First-principles data

formula; space group; case; functional; remark; result
IGZO; P2/m; In_Zn, Ga and Zn ordered in rows, charge +1, atom: In with 5 O at 2.05 to 2.25 Å, part of the defect; PBEsol ΔSCF on r2SCAN geometries; such values missed their lab check, which had only other elements; In 3d core-level shift with respect to the site-averaged pristine bulk value 0.71 eV
amorphous Ga-Zn-O with Ga:Zn = 5:1; -; "O atom (neighbours Ga at 1.84 Å (which has 3 O), Ga at 1.87 Å (4 O), Ga at 1.94 Å (5 O); 2.93 Å from the defect) at an O vacancy holding one H (charge 0; as H on metal; the missing O was bonded to 2 Ga and 1 Zn; nearest metals Ga at 1.7 Å, Ga at 1.8 Å, Zn at 2.4 Å, Ga at 2.9 Å and Ga at 3.1 Å)"; LAK on r2SCAN geometries; "not checked against measurements; a learned potential made the glass; this form is never the stable one in HSE06"; "isotropic hyperfine interaction constant of the ¹⁷O nucleus -42.3 MHz; principal ¹⁷O HFCC (smallest in magnitude) -31.1 MHz; principal value of A(¹⁷O) with the second-largest magnitude -31.3 MHz; principal ¹⁷O HFCC (largest in magnitude) -64.5 MHz"